Q: What does HSE06 on r²SCAN geometries give for an O atom (bonded to 1 In, 1 Ga and 1 Zn; to 1 In, 1 Ga and 2 Zn without the defect; 2.62 Å from the defect) at an O vacancy holding one H (charge -1; as H on metal; the missing O was bonded to 3 In and 1 Zn; nearest metals In at 2.1 Å, Zn at 2.3 Å, In at 2.4 Å, In at 2.4 Å and In at 3.1 Å) in amorphous 1:3:6 indium-gallium-zinc oxide (remark: such values missed their lab check; a learned potential made the glass; it may ionize in a larger cell; metals trap two of the electrons, and in HSE06 such forms are almost never as stable as charge +1)?
A: The ¹⁷O quadrupole coupling constant (C_Q) is 3.91 MHz.

Task: estimate the r²SCAN+rVV10 on rescaled r²SCAN geometries result for Cl bound to the Ru vacancy in tetragonal ruthenium dioxide in P42/mnm (remark: not checked against measurements; run without spin, though r2SCAN would give the crystal moments).
Answer: base-10 logarithm of the number of vacancies per host atom needed to bind half of the chlorine atoms at 100 °C -45.9, base-10 logarithm of the number of vacancies per host atom needed to bind half of the chlorine atoms at 400 °C -25.6 and base-10 logarithm of the number of vacancies per host atom needed to bind half of the chlorine atoms at 800 °C -16.2

Q: What does DFT (r2SCAN) give for the magnesium-boron pair (Mg_{Ga}–B_{Ga}) in hexagonal gallium nitride (charge 0, C1 symmetry, local vibrational mode: the highest of 9, mainly a stretch of N-B)?
A: The kinetic energy distribution (KED) fraction for the B atom in the defect is 0.64, the fraction of the mode's kinetic energy on one N atom 1.49 Å from the defect B atom is 0.29, the fraction of the mode's kinetic energy on one N atom 1.53 Å from the defect B atom is 0.02 and the vibration angle of the defect's B atom with respect to the c-axis is 69 deg.

Task: estimate the rev-vdW-DF2 on r²SCAN+rVV10 geometries result for one H2O molecule on free-standing graphene with a four-atom hole (one C and its three neighbours) (remark: r2SCAN+rVV10 missed its lab check on the few such cases measured; partly strain, at r2SCAN+rVV10's lattice constant).
Answer: relative energy of the membrane-crossing TS (free gas + sheet = 0) 3.06 eV

Q: What does ωB97X-D3(BJ) give for gaseous AsMe2(OSiMe3)⁻ (doublet, in loosely held pieces, anion of: dimethyl(trimethylsiloxy)arsine) (remark: the ion is at best metastable)?
A: The zero point energy (ZPE) is 5.096 eV.

Q: What does HSE06 ΔSCF on r²SCAN+rVV10 geometries give for a C atom (in CH3AlCl; bonded to 3 H and Al) of reacted AlMe2Cl (split into CH3AlCl2 (with Cl from the slab, on Cl) and CH3 (on Si)) on Si0.5Ge0.5(100)-(2×1):Cl with one Cl per dimer atom (coverage 0.82 × 10¹⁴ cm⁻²) (remark: its lab check passed, but had no case like this; one random arrangement of the alloy; other products may be lower)?
A: The EB(C 1s) (adsorbate-free surface E_vac = 0, calibrated to one experimental line) is 288.70 eV.

Task: estimate the DD-r²SCAN result for Si on Al's site next to interstitial H in α-Al2O3 in R-3c (net spin 1 μB at charge -1 and 0 μB at charge -2, in a metastable form at charge -2) (remark: such values missed their lab check).
Answer: free-to-bound emission linewidth at 0 K (hole capture in charge state -2) 0.85 eV

Q: What does PBEsol ΔSCF on r²SCAN geometries give for the tantalum-aluminum pair (Ta_{Hf}–Al_{Zr}) in HZO in Pc (polar orthorhombic phase, Hf and Zr in alternate (001) planes, charge -2, atom: Ta with 6 O at 1.98 to 2.19 Å and 1 Zr at 2.91 Å, part of the defect) (remark: such values missed their lab check, which had only other elements; the frozen core may make Ta's shifts 10 to 20% too large)?
A: The Ta 4f core-level shift with respect to Ta_Hf in the +1 charge state is -2.18 eV.

Task: estimate the DFT (LDA) result for a parallel bilayer of CdI2-type ZnBr2 on ZrSe2 sliding from AbC AbC to AbC BcA stacking (sites lettered from the bottom, anions in capitals, strained to a common lattice) (remark: not checked against measurements; rough, as the gap is nearly or fully closed).
Answer: change in electrostatic potential difference across the slab (vacuum above minus vacuum below) -82.8 mV, switchable 2D polarization (half the absolute change in out-of-plane dipole moment per unit area) 0.366 pC/m, sliding barrier out of AbC AbC stacking 22.94 meV per unit cell, area-normalised sliding barrier from the AbC AbC stacking 1.950 meV/Å², sliding barrier starting from the AbC BcA stacking configuration 5.04 meV per unit cell and maximum interlayer shear stress for sliding out of AbC AbC stacking 388 MPa

Q: What does HISS give for a C dangling bond back-bonded to three Si atoms near the Al2O3/4H-SiC(0001) interface (0.9 Å into the 4H-SiC from interface 2, the C face, (000-1), of 4H-SiC against Al2O3, total charge +1, reaction: among the atoms of C-H + H on an anion, a step that breaks C-H, C-Al, O-Al and O-H and forms C-H, C-H, O-Al, Al-O, O-Al, Al-H and Al-O) (remark: one path at one site in one model; not checked against measurements)?
A: The initial-state energy relative to the neutral dangling bond, gas-phase H2 and a hole at the 4H-SiC valence-band maximum is -3.99 eV and the energy of the final state relative to the neutral dangling bond, gas-phase H2 and a hole at the 4H-SiC valence-band edge is -2.99 eV.

Task: estimate the B2GP-PLYP-D3(BJ)//ωB97X-D3(BJ) result for the gas-phase dissociative ionization e⁻ + LaH(OEt)2 → LaH(OEt) + OEt⁺ (rearranged) + 2 e⁻ (remark: not checked against measurements).
Answer: Eth (thermochemical, 0 K) 11.08 eV

Task: estimate the DFT (r2SCAN) result for an O atom (bonded to 1 Ga and 3 Zn; 3.63 Å from the defect) at an O vacancy (charge +2; the missing O was bonded to 2 Ga and 1 Zn; nearest metals Zn at 2.3 Å, Ga at 2.9 Å, Ga at 2.9 Å, Zn at 3.0 Å and Zn at 3.2 Å) in a-Ga-Zn-O (cation ratio Ga:Zn = 1:5) (remark: not checked against measurements; a learned potential made the glass; includes a lasting rearrangement of the glass; without the cell's charged background, about 0.2 eV higher per unit of positive charge; with the core hole its sign may differ).
Answer: initial-state O 1s binding energy relative to the average for oxygen in the defect-free film 0.18 eV and initial-state O 1s core-level binding energy shift relative to the same atom in the defect-free structure 0.10 eV

Q: What does binary-encounter-Bethe (BEB) theory on G0W0 levels//ωB97X-D3(BJ) give for gaseous InPhCl2 (name: dichloro(phenyl)indium) (remark: this method missed its lab check)?
A: The peak total electron-impact ionisation cross-section is 24.4 Å².

Q: What does hybrid DFT (HSE06) give for the antimony-platinum pair (Sb_{Si}–Pt_{Si}) in silicon-I (charge 0, spin 1/2, about Cs symmetry, nucleus: Si with 1 Pt at 2.33 Å and 3 Si at 2.33 to 2.36 Å, 2.33 Å from the atom with the most spin)?
A: The spin density integrated over the atom's Voronoi cell is 0.216 electrons, the s contribution to the site's PAW-sphere spin magnetisation is 0.015 electrons and the atomic p spin population ρp (PAW sphere) is 0.078 electrons.

Q: What does HSE06//r²SCAN+rVV10 give for the reaction HF(g) → HF(surface, split or whole) on structurally rearranged fluorine-bearing amorphous SiO2 that has adsorbed 5.5 HF molecules per square nanometer (in-plane supercell area: 1.45 nm2) (remark: not checked against measurements; a rebuilt layer, which a real surface needn't reach; one patch of a glass that a learned potential made)?
A: The interval-averaged reaction energy (coverage from 4.1/nm² to the current coverage) is -0.63 eV.

Task: estimate the r²SCAN+rVV10 result for one triplet O2 molecule in amorphous GeSe2 (at one cell's bottleneck, centred 2.06 Å from the nearest atom of the undisturbed glass, closest contact O to Se 2.94 Å) (remark: a learned potential made the glass; the search can miss sites where the gas takes an electron or reacts).
Answer: length of the jump through the saddle point 6.3 Å, maximum host-atom displacement between the endpoints of the migration step 0.9 Å, ΔE‡ for that one hop from the shallower to the deeper site (coarser settings) 0.11 eV and energy barrier for that single jump from its lower-energy side at coarser settings 0.68 eV

Task: estimate the rev-vdW-DF2 result for solid Pt(C12H27O4Si)(cod)(Me) (C12H27O4Si has SMILES CC(C)(C)O[Si]([O-])(OC(C)(C)C)OC(C)(C)C) (molecular solid crystallizing in P21/c, primitive cell containing 4 formula units).
Answer: average length of the Pt–O bonds 2.007 Å, average length of the Pt–C bonds 2.173 Å, shortest intermolecular carbon–hydrogen contact distance 2.68 Å, shortest intermolecular hydrogen–hydrogen contact distance 2.21 Å, shortest intermolecular carbon–carbon contact distance 3.47 Å and shortest intermolecular platinum–carbon contact distance 3.79 Å

Q: What does HSE06+D3(BJ) give for a near-interface V_W in a-HfO2/1L WSe2 (3.2 Å inside the 1L-WSe2 from interface 2, site with 6 bonds to Se) (remark: one site in one model; shallow levels aren't counted; the carrier is trapped on other atoms nearby; a broken-symmetry spin state)?
A: The q_stable at EF = EV(monolayer WSe2) is 0.00 e and the stable charge state with the Fermi level at the conduction band minimum of monolayer WSe2 is -4 e.

Q: What does r²SCAN+rVV10 give for the reaction Al(CH3)3(g) → Al(CH3)2* + CH3* (dissociative adsorption; Al(CH3)2 goes to the N atom and CH3 to the In atom) at two bonded surface atoms (bare In and bare N) on clean InN(11-20) (1.40 nm² cell)?
A: The zero-point energy correction to the adsorption energy before reaction is 0.09 eV and the zero-point energy correction to the reaction energy from the separated reactants to the product is 0.06 eV.

Task: estimate the hybrid DFT (HSE06) result for O on S's site next to Ti on Mo's site in 2H-MoS2 in P63/mmc (2H polytype, at the measured lattice, charge 0, Cs symmetry).
Answer: d(O–Ti) at the defect 1.979 Å

Task: estimate the DFT (r2SCAN) result for interstitial H in amorphous In-Sc oxide (In:Sc = 5:1) (12 sampled sites that can trap electrons, Fermi level at the conduction band minimum) (remark: a learned potential made the glass; not checked against measurements).
Answer: proportion of sites with a stable charge of +1 100 %

Q: What does RPBE on r²SCAN geometries give for an Be atom occupying an Ta site in amorphous Ir45Ta55 (site average) (remark: not checked against measurements; a learned potential made the glass; only 2 sites gave a value)?
A: The substitutional energy with respect to bulk beryllium and bulk tantalum is 0.08 eV.

Q: What does RPBE give for Ni3Sn4 in C2/m (remark: not checked against measurements)?
A: The ballistic conductance per unit area across the (111) plane is 0.544 ×10¹⁵ S/m² and the ⟨G/A⟩ in the ballistic limit, averaged over all plane normals is 0.517 ×10¹⁵ S/m².

Task: estimate the PBEsol on HSE06 geometries result for the germanium-calcium pair (Ge_{Ga}–Ca_{Ga}) in β-gallium oxide (charge +1, spin 1/2, on the Ga site with 4 O at a mean 1.84 Å and the Ga site with 6 O at a mean 2.00 Å, about C1 symmetry, nucleus: Ga with 4 O at 1.81 to 1.91 Å, 1.91 Å from the atom with the most spin) (remark: the isotropic part lacks core polarization).
Answer: isotropic hyperfine parameter a(⁶⁹Ga) -57.1 MHz and b(⁶⁹Ga) (axial hf term, A∥ = a + 2b) 1.32 MHz

Q: What does PBE0-D3(BJ)/SMD//B3LYP-D4 give for the aqueous cleavage of the Si-O bond of Si(OH)2-O in the ring Si(OH)2O(SiH2O)2 (a cluster model of strained SiO2) by HO2⁻ (keeping its O-O bond) (3 further explicit waters, etchant at 1 mol/L, associative path) (remark: this method missed its lab check; the change with temperature is unreliable)?
A: The log10 k (Eyring, per bond, k in s⁻¹, 80 °C, 1 M etchant) is 4.0.

Q: What does DFT (r2SCAN) give for Si-site B at the coincidence heterointerface of CoSi2(111) (Si termination) with Ti(0001) (one impurity atom per 0.86 nm², near-coincidence match of 7:12 surface cells, in-plane rotation 10.9°, misfit accommodated by straining the titanium -2.2% and -2.2%) (remark: this method missed its lab check; an idealized interface, with no sites tried inside the Ti; the partner has distorted; the fracture surfaces are metastable; may depend strongly on the coverage; the host has moments that may be an artifact; the interface was relaxed in a higher electronic state; the conductor would break within itself first)?
A: The Rice-Wang change in cleavage work per impurity atom (negative when embrittling), impurity left on the Ti side of the cleaved interface is 1.04 eV and the areal change in interface separation energy caused by the solute, solute left on the Ti surface is 0.19 J/m2.

Task: estimate the RPBE//rev-vdW-DF2 result for the MoOCl3 adsorbate on the silicon-terminated (110) face of Mo3Si already covered by 17.7 additional silicon atoms per square nanometer (periodic surface cell of 1.35 square nanometres) (remark: the same calculation in rev-vdW-DF2 missed its lab check on clean surfaces; the surface itself rearranges; an adsorbed state may be short-lived; the search may have missed a lower arrangement of the layer).
Answer: Ead (negative = bound) -1.13 eV and change in adsorption energy relative to the clean surface (positive = weaker binding) 0.07 eV

Q: What does DFT (r2SCAN) give for the hydrogen-vacancy pair (H_{i}–V_{In}) in CuAu-type As2GaIn (In and Ga in alternate (001) planes (the real alloy is mostly random), charge -2, Cs symmetry, local vibrational mode: the 2nd highest of 3, a bend or wag of H across its bond to As)?
A: The H→D isotope shift of the defect's harmonic vibrational frequency is -163.5 cm-1 and the ratio of harmonic wavenumbers before and after replacing the H atom in the defect with deuterium is 1.393.

Q: What does transition-state theory with Eckart tunneling on r²SCAN-D4//ωB97X-D3(BJ) give for the gas-phase ligand exchange BHCl2 + SiH4 → BH2Cl + SiH3Cl (remark: not checked against measurements)?
A: The log₁₀ of the rate coefficient in cm³ molecule⁻¹ s⁻¹ at 100 °C in the high-pressure limit is -24.5, the log₁₀ of the rate coefficient in cm³ molecule⁻¹ s⁻¹ at 200 °C in the high-pressure limit is -22.1, the log₁₀ of the rate coefficient in cm³ molecule⁻¹ s⁻¹ at 300 °C in the high-pressure limit is -20.5 and the log₁₀ of the rate coefficient in cm³ molecule⁻¹ s⁻¹ at 400 °C in the high-pressure limit is -19.3.

Q: What does DFT (r2SCAN) give for an O atom (bonded to 2 Ga and 2 Zn; 3.75 Å from the defect) at interstitial H (charge +1; as a hydroxyl; nearest metals Zn at 2.3 Å, Ga at 2.6 Å, In at 2.6 Å, In at 2.7 Å and Ga at 2.9 Å) in amorphous 2:3:1 indium-gallium-zinc oxide (remark: such values missed their lab check; a learned potential made the glass)?
A: The ¹⁷O quadrupole coupling constant (C_Q) is -2.79 MHz and the η (EFG) is 0.50.

Task: estimate the TASK on r²SCAN geometries result for In2O3 (Ia-3) with Sb on 1.56% of the In sites (4.8×10²⁰ cm⁻³) (periodic array of neutral dopants, site beside 6 O, at the undoped r2SCAN lattice, no spin-orbit coupling) (remark: the same calculation in HSE06 missed its lab check).
Answer: theoretical change in Eg on adding as many electrons to the undoped host in jellium -0.051 eV, optical gap widening in a charged cell of the undoped host with as many extra electrons and a uniform positive background 1.086 eV, optical mass of the pristine host at the same free-electron density with compensating jellium 0.395 m_e and unscreened ωp of the jellium-compensated pristine host at equal electron concentration 1.83 eV

Q: What does DFT (r2SCAN) give for diffusion of the Cl_{O}-V_{O} complex in rhombohedral lanthanum aluminate (path: the lowest for long-range travel, charge +3) (remark: rough, as the host's stress is far from linear; the pair may not be bound; a rival form or path lies close; an unconfirmed saddle; not checked against measurements)?
A: The migration volume ΔVm = ∂Em/∂P is 2.3 Å3, the rate of change of the diffusion barrier with equibiaxial tensile strain in the (001) plane is -85 meV/%, the (∂Em/∂ε)_min over orientations, uniaxial stress along [100], tension positive is -64 meV/% and the max. dE_m/dε over orientations (uniaxial stress ∥ [100], tensile ε > 0) is 16 meV/%.